Simulation summary

r2SCAN meta-GGA gives a Si dangling bond (backed by three Si, a centre of the Pb family) near the interface of SiO2 on Si(110) (model 2) (2.2 Å into the Si from interface 2) (remark: one site in one model; shallow levels aren't counted) a stable charge with the Fermi level at the VBM of Si of 0.00 e and a stable charge with the Fermi level at the CBM of Si of -1 e. HSE06 on r2SCAN geometries gives an O atom (bonded to 2 In and 1 Ga; 2.92 Å from the defect) at an O vacancy holding one H (charge -1; as H on metal; the missing O was bonded to 3 In; nearest metals In at 1.7 Å, In at 1.9 Å, In at 2.4 Å, Ga at 3.4 Å and In at 3.4 Å) in amorphous indium gallium oxide with an atomic In:Ga ratio of 1:1 (remark: such values missed their lab check; a learned potential made the glass; metals trap two of the electrons, and in HSE06 such forms are almost never as stable as charge +1; the sign means little, as η is near 1) a quadrupole coupling C_Q of ¹⁷O of -5.41 MHz. HSE06 hybrid DFT gives a Ti atom occupying a C lattice site in beta-silicon carbide a distance from the Ti atom to its nearest neighbour, Si (charge 0) of 2.26 Å and a displacement of the Ti atom from the lattice site (charge 0) of 1.12 Å. HSE06 hybrid DFT gives an Al atom occupying a Sn lattice site in α-stannous oxide in No. 129 (remark: this method missed its lab check) a highest stable charge of 1 e and a lowest stable charge of 0.00 e. HSE06 hybrid DFT predicts that Be on In's site in free-standing monolayer InSe (remark: not checked against measurements) has a formation energy when neutral (from hcp Be and solid In) of 0.97 eV. transition-state theory on HSE06-D3(BJ)//r2SCAN+rVV10 predicts that the reaction O-H* + MoO2Cl2 → O-MoO2Cl* + HCl at a full inhibitor layer of butanethiol (bound by BuSH + OH* → C4H9S* + H2O; 4.1 per nm²), less one molecule per cell, on amorphous MoO3 with 4.1 OH/nm² (model of the native oxide on Mo) (at a gas pressure of 10 Pa, in a 1.46 nm² simulation cell) (remark: not checked against measurements; one patch of a glass that a learned potential made; with estimated vibrations) has a log10 of the net rate per site in s⁻¹, ignoring competing reactions (250 °C) of 0.3, a log10 of the net rate per site in s⁻¹, ignoring competing reactions (400 °C) of 0.2 and a log10 of the net rate per site in s⁻¹, ignoring competing reactions (550 °C) of 0.2. B2GP-PLYP-D3(BJ)//ωB97X-D3(BJ) predicts that the gas-phase dissociative ionization e⁻ + Si(NMe2)3(OH) → Si(NMe2)2(OH)⁺ + NMe2 + 2 e⁻ (remark: not checked against measurements) has a thermochemical threshold energy at 0 K of 9.58 eV. r2SCAN+rVV10 gives tetragonal (P4mm) BaTiO3(001) sandwiched between short-circuited Rh(001) electrodes (17 cation planes thick, ending in TiO2, fcc Rh strained to fit the film, abrupt single-domain model) (remark: not checked against measurements) a lower principal strain of the electrode to fit the film (positive if tensile) of 4.5 % and a higher principal strain of the electrode to fit the film (positive if tensile) of 4.5 %. r2SCAN meta-GGA gives an O atom (bonded to 2 Ga and 1 Zn; 3.09 Å from the defect) at an O vacancy (charge 0; the missing O was bonded to 1 Ga and 3 Zn; nearest metals Zn at 1.5 Å, Ga at 1.7 Å, Zn at 1.8 Å, Zn at 2.5 Å and Ga at 3.3 Å) in amorphous gallium zinc oxide with an atomic Ga:Zn ratio of 1:1 (remark: such values missed their lab check; a learned potential made the glass) a quadrupole coupling C_Q of ¹⁷O of -4.32 MHz and a field-gradient asymmetry η of 0.62. r2SCAN meta-GGA predicts that Ag on Ti's site in anatase TiO2 in I41/amd (remark: this charge state isn't settled) has a Bader charge of the Ag atom (defect charge +3) of 1.40 e. rev-vdW-DF2 gives O adsorbed on free-standing single-layer 2H-WS2 a most stable charge with Fermi level in mid gap of 0.00 e. B2GP-PLYP-D3(BJ)//ωB97X-D3(BJ) gives the gas-phase dissociation ZrCl3(OPh) → ZrCl3 + OPh (remark: not checked against measurements; spin-contaminated) a bond dissociation energy at 0 K of 4.53 eV. ωB97X-D3(BJ) predicts that gaseous TaCl4(OAc)⁺ (doublet, cation of: (acetato)tetrachlorotantalum) has a highest Hirshfeld spin population on one Cl atom of 0.55 and a Hirshfeld spin population on the acetato ligand of 0.00. r2SCAN+rVV10 predicts that Hf adatom on a free-standing graphene sheet with a C monovacancy edged by 3 N dopants, one on each rim site (at its adsorption site) has a Bader charge of Hf of 1.58 e and a shortest Hf-N distance of 2.01 Å. r2SCAN meta-GGA gives chlorine substituted for aluminum at the coincidence-site-lattice (CSL) interface of NiAl(110) and Ru(0001) (substitutional Al site, distance to interface 0.7 Å, area per solute atom 0.93 nm², surface unit cell ratio 8:15, rotation angle 30°, Ru strain -0.2% and -2.2%) (remark: not checked against measurements; an idealized interface, with no sites tried inside the Ru) a segregation energy from a substitutional site in bulk NiAl (negative if bound) of -0.67 eV. ωB97M-V//ωB97X-D3(BJ) gives the gas-phase dissociative electron attachment e⁻ + Hf(NMe2)(OH) → Hf(NMe2) + OH⁻ (remark: not checked against measurements) a thermochemical threshold energy at 0 K of 3.91 eV. B2GP-PLYP-D3(BJ)//ωB97X-D3(BJ) gives the gas-phase dissociative electron attachment e⁻ + Sn(allyl)2 → Sn(allyl)⁻ (rearranged) + allyl (remark: not checked against measurements) a thermochemical threshold energy at 0 K of 1.18 eV. LAK on r2SCAN geometries predicts that an O atom (bonded to 2 In and 2 Zn; 2.92 Å from the defect) at an O vacancy holding one H (charge +1; as H on metal; the missing O was bonded to 3 In and 1 Zn; nearest metals In at 2.1 Å, In at 2.3 Å, Zn at 2.4 Å, In at 2.7 Å and Zn at 3.1 Å) in amorphous In-Ga-Zn oxide (In:Ga:Zn = 4:2:3) (remark: such values missed their lab check; a learned potential made the glass) has a quadrupole coupling C_Q of ¹⁷O of -3.28 MHz. r2SCAN+rVV10 predicts that the reaction O-H* + RuO4 → O-RuO3(OH)* at a full inhibitor layer of benzotriazole (bound by benzotriazole + OH* → C6H4N3* + H2O; 2.1 per nm²), less one molecule per cell, on amorphous SiO2 with 4.1×10¹⁴ OH/cm² (cell footprint 1.45 nm²) (remark: one patch of a glass that a learned potential made; the reference layer relaxed to a lower form; the slab has a lower form) has a reacting H-O distance at the transition state (shorter of two) of 1.10 Å, a reacting H-O distance at the transition state (longer of two) of 1.38 Å and a reacting Ru-O distance at the transition state of 2.40 Å. optB88-vdW//rev-vdW-DF2 predicts that the bond scission of adsorbed Al(CH3)2I that gives Al(CH3)2* and I* on molybdenum (111) (remark: the same calculation in rev-vdW-DF2 missed its lab check) has an activation barrier from the adsorbed reactant of 0.05 eV and an energy of the transition state relative to the gas-phase reactant of -3.34 eV. r2SCAN with HSE06 band edges predicts that the Pt interstitial in monoclinic zirconium dioxide in No. 14 (remark: a lower state may be missing; an unsure finite-size correction) has a zero phonon line (electron capture at charge +3) of 4.42 eV, a relaxation energy (electron capture at charge +3) of 0.72 eV, a mean phonon energy (electron capture at charge +3) of 71 meV, a lower bound on the Huang Rhys factor (electron capture at charge +3) of 10.1, a classical barrier to nonradiative capture (electron capture at charge +3) of 4.76 eV and an emission width at 300 K (electron capture at charge +3) of 0.57 eV. B3LYP-D4/C-PCM gives the first transition state in the aqueous oxidation of the Ge-Si bond of GeH(SiH3)(OH)-SiH3 (a cluster model of SiGe) by HO2⁻ (3 further explicit waters, etchant at 1 mol/L, multistep oxidation; at this point: Si-O forms) (remark: the vibrations don't confirm a saddle) a Ge-Si distance (bond to the leaving group) of 2.399 Å and a magnitude of the imaginary frequency of 25 cm-1. PBEsol + transition-state theory with r2SCAN vibrations gives the Si vacancy on the Si-terminated (101) surface of MnP-type NiSi (surface atoms displaced to the lowest-energy structure found in the as-cut cell) (remark: the same calculation in r2SCAN missed its lab check on pure metals' adatoms; a lower path may exist; this form of the face wouldn't be stable in equilibrium) a log10 of the defect's own diffusion coefficient in cm²/s at 300 °C (across [010]) of -17.8, a log10 of the surface mass-transport diffusivity δD in cm³/s at 100 °C (across [010], stoichiometric crystal) of -44.8, a log10 of the surface mass-transport diffusivity δD in cm³/s at 300 °C (across [010], stoichiometric crystal) of -33.0 and a log10 of the surface mass-transport diffusivity δD in cm³/s at 400 °C (across [010], stoichiometric crystal) of -29.7. r2SCAN meta-GGA predicts that a Ga atom (bonded to 5 O; 3.44 Å from the defect) at interstitial H (charge +1; as a hydroxyl; nearest metals Ga at 2.5 Å, Ga at 2.6 Å, Ga at 2.6 Å, Ga at 3.2 Å and Ga at 3.3 Å) in Ga2O3 in the amorphous phase (remark: such values missed their lab check; a learned potential made the glass) has a quadrupole coupling C_Q of ⁷¹Ga of -20.6 MHz and a field-gradient asymmetry η of 0.75. r2SCAN+rVV10 gives the reaction HfCp(NMe2)3 → C11H22HfN3* + H* (by C-H scission; HfCp(NMe2)3 = (cyclopentadienyl)tris(dimethylamido)hafnium) at a full inhibitor layer of benzenethiol (bound by PhSH → C6H5* + S* + ½ H2; 1.9 per nm²), less one molecule per cell, on bare Ru(0001) (1.57 nm² cell) a reacting C-H distance at the transition state of 1.47 Å, a reacting H-Ru distance at the transition state of 1.68 Å and a reacting C-Ru distance at the transition state of 2.09 Å. DFT (PBEsol) predicts that Na2AuSn3 intermetallic in No. 194 (DFT-r2SCAN optimised crystal structure) has a ballistic conductance per area (across the (0001) plane) of 0.168 ×10¹⁵ S/m², a ballistic conductance per area (across the (10-10) plane) of 0.152 ×10¹⁵ S/m², a ballistic conductance per area (across the (11-20) plane) of 0.158 ×10¹⁵ S/m² and a ballistic conductance per area (across the (10-11) plane) of 0.159 ×10¹⁵ S/m². detailed balance with unit sticking on RPBE//rev-vdW-DF2 predicts that SiO adsorbed on Al/Co-terminated CoAl(110) (remark: the same calculation in rev-vdW-DF2 missed its lab check on binding energies) has a log10 of the desorption rate constant in s⁻¹ (200 °C) of -5.2, a log10 of the desorption rate constant in s⁻¹ (300 °C) of -1.5 and a log10 of the desorption rate constant in s⁻¹ (400 °C) of 1.1. transition-state theory with Eckart tunneling on r2SCAN-D4//ωB97X-D3(BJ) gives the gas-phase reaction HF + SiH(NH2)3 → H2 + SiF(NH2)3 (second reactant: a molecular model of a hydride on nitride; surface modeled: silicon nitride) (remark: not checked against measurements) a log10 of the rate constant in cm³ molecule⁻¹ s⁻¹ (100 °C, high-pressure limit) of -22.3, a log10 of the rate constant in cm³ molecule⁻¹ s⁻¹ (200 °C, high-pressure limit) of -20.5, a log10 of the rate constant in cm³ molecule⁻¹ s⁻¹ (300 °C, high-pressure limit) of -19.3 and a log10 of the rate constant in cm³ molecule⁻¹ s⁻¹ (400 °C, high-pressure limit) of -18.4. harmonic transition-state theory on rev-vdW-DF2 gives the elementary step MoBr2* + H* → MoBr* + HBr* on β-Mo2N(001) with mixed Mo/N termination (remark: this method missed its lab check on barriers; the program warned about an electronic state; only an estimate, as no saddle converged) a log10 of the forward rate constant in s⁻¹ (200 °C, per site at unit coverages) of -13.5, a log10 of the forward rate constant in s⁻¹ (300 °C, per site at unit coverages) of -8.9, a log10 of the forward rate constant in s⁻¹ (400 °C, per site at unit coverages) of -5.7 and a log10 of the backward rate constant in s⁻¹ (300 °C, per site at unit coverages) of 10.5. r2SCAN + T-matrix and Boltzmann transport predicts that a Mg atom occupying a B lattice site in c-boron nitride (defect conc. 1E20/cm3, q = +1, 2 unpaired e⁻, excl. free-carrier scattering) (remark: this method missed its lab check on dopants that give free carriers; the defect's scattering is probably a little low; leaves out scattering by the defect's spin or reorientation; rough, as its spin state depends on the k-points; sensitive to a small gap between the defect's levels) has a reduction of the lattice thermal conductivity at 300 K of 56 % and an added thermal resistivity at 300 K of 1.6 m K/kW. r2SCAN+rVV10 gives the reaction Si-O + H2O → Si-OH + H-O of one molecule with one Si-O bond in SiOₓ glass (x = 1.75, simulated as Si40O70) (lowest obtained in a survey of bonds of the same type) (remark: barely checked against measurements; the glass is a bond-switching model; probably about 0.2 eV too low, to judge by coupled cluster on molecules) a transition-state energy (relative to the free gas and the empty glass) of 0.31 eV. r2SCAN+rVV10 gives a Cl atom (bonded to Si, and to In of the surface) of intact adsorbed Si2Cl6 on clean a-InGaZnO4 slab (surface coverage 0.86 nm⁻²) (remark: one small patch, and a learned potential made the glass; at best metastable, as a reacted form is lower) a bond length Cl-Si of 2.15 Å, a bond length Cl-In (to the surface) of 2.74 Å and a height above the adsorbate-free surface's top heavy atom of 0.8 Å.